DFT results

Task: estimate the r2SCAN+rVV10 result for CaAu3P2 [R-3m].
Answer: magnetic moment 0.00 μB/atom

Q: What does optB86b-vdW give for CuPt-ordered GaAlAs₂?
A: The magnetic moment is 0.00 μB/atom.

Q: What does DFT (r2SCAN) give for Heusler LiAg2In [Fm-3m]?
A: The magnetic moment is 0.00 μB/atom.

Task: estimate the DFT (r2SCAN) result for PtB (platinum boride) [P6₃/mmc].
Answer: magnetic moment 0.00 μB/atom

Task: estimate the DFT (r2SCAN) result for NaBiTi₂O₆ (sodium bismuth titanium oxide) [Amm2].
Answer: magnetic moment 0.00 μB/atom

Q: What does DFT (LDA) give for ScCo₂Si₂ (scandium cobalt silicide) [I4/mmm]?
A: The magnetic moment is 0.00 μB/atom.

Task: estimate the r2SCAN+rVV10 result for alpha-UO₃ [P-3m1].
Answer: magnetic moment 0.00 μB/atom

Q: What does DFT (r2SCAN) give for K2Ag3BH4 [P3]?
A: The magnetic moment is 0.00 μB/atom.

Task: estimate the hybrid DFT (HSE06) result for Cs2TlInF6 [Fm-3m].
Answer: magnetic moment 0.00 μB/atom

Q: What does hybrid DFT (HSE06) give for PtO [P42/mmc]?
A: The magnetic moment is 0.00 μB/atom.

Q: What does DFT (r2SCAN) give for Cs₂TlH₂ (cesium thallium hydride) [R-3m]?
A: The magnetic moment is 0.00 μB/atom.

Task: estimate the DFT (r2SCAN) result for AgTl2Bi2 [Amm2].
Answer: magnetic moment 0.00 μB/atom

Q: What does DFT (r2SCAN) give for K₂Ti(BO₃)₂ [R-3m]?
A: The magnetic moment is 0.00 μB/atom.

Q: What does r2SCAN+rVV10 give for BiSbSe2S [P3m1]?
A: The magnetic moment is 0.00 μB/atom.

Task: estimate the r2SCAN+rVV10 result for NaBaLaCl₆ (sodium barium lanthanum chloride) [P3].
Answer: magnetic moment 0.00 μB/atom

Q: What does r2SCAN+rVV10 give for SbOCl [P2₁/m]?
A: The magnetic moment is 0.00 μB/atom.